Task: estimate the r2SCAN+D3(BJ) result for BiClSe (P21/m).
Answer: bulk modulus B 21 GPa

Task: estimate the SevenNet-0 (machine-learned potential) result for Mg4NiSc5 (P4/mmm) (remark: doubtful: it relaxed to a cell whose proportions differ from the given one's by over 8%).
Answer: bulk modulus B 55 GPa